Computed values

| formula | symmetry | system | method | remark | residual resistivity ρ0 [μΩ cm] | residual resistivity per unit defect concentration [μΩ cm per % of sites] |
|---|---|---|---|---|---|---|
| NiSi | Pnma | random distribution of Zr on the Si sublattice, mean over directions with stationary atoms, defect-to-lattice-site ratio 6.2:100, or 12% of the silicon positions | LDA + Kubo-Greenwood on PBEsol geometries | many defects may have changed form on relaxing; a cell changed shape, which a film might not allow | 161 | 26 |
| TiSi2 | Fddd | random distribution of Ta on the Ti sublattice, mean over directions with stationary atoms, defect-to-lattice-site ratio 2.9:100, or 9% of the titanium positions | PBEsol + Kubo-Greenwood | the extrapolation to zero broadening is over 20% unsure; may be somewhat high, as the method gives the perfect crystal a resistivity too | 4.4 | 1.5 |
| Mo | Im-3m | randomly placed F atoms on Mo sites, 12.0 per 100 lattice sites, atoms at rest, averaged over directions | r2SCAN + Kubo-Greenwood on PBEsol geometries | the lattice partly rebuilt itself on relaxing | 90.1 | 7.5 |